Simulation summary

Mo5Te7Se3 (space group Cm) by r2SCAN+rVV10 => mass density 7.31 g/cm³, E_hull (compound itself excluded from the hull) 14 meV/atom, cohesive energy (E_coh) 4.14 eV atom⁻¹
GaZrS2 (space group P63/mmc) by r2SCAN => modulus of elasticity in shear 22 GPa, Young's modulus of elasticity 56 GPa
VO2F (space group Cc) by r2SCAN => atomic volume 12.1 Å³ per atom
U7Pb2B10 (space group P-3m1) by PBE => mass density 13.75 g/cm³, E_hull (compound itself excluded from the hull) 53 meV/atom, cohesive energy (E_coh) 6.32 eV atom⁻¹, density of states at the Fermi level 1.05 per eV per atom
Pb4CuO5 (space group P21/m) by r2SCAN => atomic volume 20.6 Å³ per atom
LuCu5S4 (space group R3m) by HSE06 => net magnetization 0.00 Bohr magnetons per atom
Cs2ThF6 (space group C2/m) by HSE06 => calculated band gap 8.29 eV
ZrTiGe (space group P4/nmm) by r2SCAN => atomic volume 18.2 Å³ per atom
BaFe4InO7 (space group Imm2) by r2SCAN+U => net magnetization 0.00 Bohr magnetons per atom
TeO2 (space group Pmc21) by HSE06 => net magnetization 0.00 Bohr magnetons per atom
Y3InN4 (space group Pm-3m) by r2SCAN => mass density 6.37 g/cm³, cohesive energy (E_coh) 5.66 eV atom⁻¹, density of states at the Fermi level 0.005 per eV per atom
Fe3CrO6 (space group R-3), transition: Curie by r2SCAN+U fit to orders => Curie–Weiss temperature Θ_CW from exchange parameters fitted to magnetic orderings -842 K, spin-wave bandwidth (total-energy mapping method) 107 meV, spin-wave stiffness D from energy mapping 1554 meV Å²
Ba2MnSbO6 (space group I4/mmm), double counting: following, kelvin: 600 by PBEsol+DMFT at 600 K => magnetic-ion contribution to the states at the poorer edge of that gap 60 %
Ba3N2 (space group R-3c) by r2SCAN => net magnetization 0.00 Bohr magnetons per atom
LiLa2BiO6 (space group P21/c) by PBE => mass density 6.91 g/cm³, E_hull (compound itself excluded from the hull) 25 meV/atom, cohesive energy (E_coh) 5.48 eV atom⁻¹
Ho3Ag4Sb4 (space group P-43m) by r2SCAN => mass density 8.34 g/cm³, E_hull (compound itself excluded from the hull) 129 meV/atom, density of states at the Fermi level 0.22 per eV per atom